{"compound": "reaction Rh(Me-amd)(CO)2* → Rh(CO)2* + Me-amd* on Rh(111) precovered with 23.5 B per nm²", "system": "1.57 nm² cell, Me-amd: N,N'-dimethylacetamidinate", "method": "harmonic transition-state theory on optB88-vdW//rev-vdW-DF2", "remark": "the same calculation in rev-vdW-DF2 missed its lab check on clean surfaces' barriers; the surface itself rearranges; an adsorbed state may be short-lived; the layer has a lower arrangement that the search missed; the search may have missed a lower arrangement of the layer; DFT didn't follow the whole path; may be too fast, as any rise to the separated fragments isn't counted", "log10 of the forward rate constant in s⁻¹ (200 °C)": 8.4, "log10 of the forward rate constant in s⁻¹ (300 °C)": 9.4, "log10 of the forward rate constant in s⁻¹ (400 °C)": 10.1}
{"compound": "reaction Ir(MeCp)(cod)* → Ir(MeCp)* + cod* on Ir(111) precovered with 3.7 NH per nm²", "system": "1.61 nm² cell, cod: 1,5-cyclooctadiene", "method": "harmonic transition-state theory on rev-vdW-DF2", "remark": "this method missed its lab check on clean surfaces' barriers; the layer has a lower arrangement that the search missed; the layer rearranges into a higher form than its reference, and a lower one may exist; the search may have missed a lower arrangement of the layer; the path may rise further; only an estimate, as no saddle converged; may be too fast, as any rise to the separated fragments isn't counted", "log10 of the forward rate constant in s⁻¹ (200 °C)": -13.2, "log10 of the forward rate constant in s⁻¹ (300 °C)": -8.4, "log10 of the forward rate constant in s⁻¹ (400 °C)": -5.1, "log10 of the reaction probability per collision from the gas (300 °C, if the layer doesn't block it)": -17.4}